First-principles data

Sc(NO3)3 (space group P21/c) by r2SCAN+rVV10 => modulus of rigidity (G) 15.9 GPa, Young modulus 40.8 GPa, Poisson ratio (ν) 0.28, D_calc 2.66 g/cm^3, bulk modulus (K) 28.2 GPa, Ranganathan–Ostoja-Starzewski anisotropy index 1.5 [expt.: Sc(NO3)3 (phase not stated): density = 2.448 g/cm³]
PtSrSb (space group P6_3/mmc) by r2SCAN+rVV10 => modulus of rigidity (G) 26.9 GPa, Young modulus 71.7 GPa, Poisson ratio (ν) 0.33, D_calc 8.37 g/cm^3, bulk modulus (K) 61.6 GPa, Ranganathan–Ostoja-Starzewski anisotropy index 0.77